Computed values

Crystal & System & Theory & Remark & Mean initial-state O 1s binding-energy shift (of the 5 bonded to 2 In and 2 Zn, relative to the mean of all) [eV] & Mean initial-state O 1s binding-energy shift (of the 4 bonded to 3 In and 1 Ga, relative to the mean of all) [eV] & Mean initial-state O 1s binding-energy shift (of the 5 bonded to 3 In and 1 Zn, relative to the mean of all) [eV] & Mean initial-state O 1s binding-energy shift (of the 4 bonded to 4 In, relative to the mean of all) [eV] & Mean initial-state O 1s binding-energy shift (of the 7 bonded to 1 In and 2 Ga, relative to the mean of all) [eV] & Mean initial-state O 1s binding-energy shift (of the 5 bonded to 1 In, 2 Ga and 1 Zn, relative to the mean of all) [eV] \\
\hline
amorphous InGaZnO$_4$ & 96 O atoms, sample 8, generated by quenching, no defect introduced & r²SCAN & not checked against measurements; a learned potential made the glass & -0.07 & 0.10 & -0.04 & 0.00 & 0.13 & 0.59 \\